First-principles data

BaCuBi (space group P6$_{3}$/mmc, No. 194) was studied in r²SCAN, where its energy of formation equals -0.68 eV/atom. ZrTa$_{7}$WS (space group P4/nmm, No. 129) (no spin) was studied in GGA-PBE, where its energy of formation equals -0.26 eV/atom. MnFeIr$_{4}$ (space group P4/mmm, No. 123) was studied in r²SCAN, where its energy of formation equals -0.18 eV/atom. Cs2AuInI6 (space group I4/mmm) was studied in r²SCAN+rVV10, where its energy of formation equals -0.95 eV/atom.